Simulation summary

compound	symmetry	system	theory	remark	result	measured
SnPtO4	-	ultrathin sheet	HSE06	-	calculated largest Eg near the Fermi energy 3.837 eV; calculated electronic gap between occupied and empty levels 3.837 eV	-
La3Al3Si	Imm2	(010) surface, 8.8-Å-thick slab	LDA	-	electron work function 3.36 eV	-
CaPtGe	P21/c	(001) surface, 13.9 Å film	r2SCAN	-	electron work function 3.81 eV	-
Ni2AgIn2	P3m1	-	PET-OMat-S (machine-learned potential)	-	volume 17.5 A^3/atom	-
Cu2Ag3PdSn2	Pm	-	HSE06	-	calculated E_gap 0.00 eV	-
Ca4Mg3	R-3	-	PET-MAD-S 1.6 (machine-learned potential)	-	Hill-averaged shear modulus GH 11.07 GPa; VRH Young's modulus 28.60 GPa; single-crystal elastic constant C11 45.49 GPa; single-crystal elastic constant C12 13.82 GPa; single-crystal elastic constant C13 8.91 GPa; single-crystal elastic constant C33 51.21 GPa	-
TaPt	Cmcm	(110) surface, 10.8 Å film	N12	-	calculated E_gap 0.00 eV	bulk TaPt (phase not stated): band gap = 0 eV (a metal, no gap)
AcGaF6	R-3m	-	r²SCAN+D4	-	calculated Eg^dir 7.215 eV	-
InMnF3	Ama2	(100) surface, 8.1 Å film	r2SCAN	not the ground state	largest on-site spin moment 4.305 μB	-
Sc2Ga2GeO8	C2/m	-	M08-HX	-	calculated largest Eg near the Fermi energy 8.486 eV; calculated electronic gap between occupied and empty levels 8.486 eV	-
In2Ga3AlAs6	P2	Sn_{Ga} defect (site 1 of 2), 1 out of 6	PBEsol+D3	doubtful: it includes the strain energy of another functional's geometry	ΔE_sub 1.03 eV	-
Mg3AlB8	P6/mmm	-	PBEsol	-	density of states within about 0.4 eV of the Fermi energy 0.190 states/eV per atom	-